First-principles data

crystal	symmetry	system	method	hole effective mass (harmonic mean over directions) [mₑ]
SnHgSe<sub>2</sub>	Cm, monoclinic	isolated sheet, 1 monolayer	PBE+D3	0.831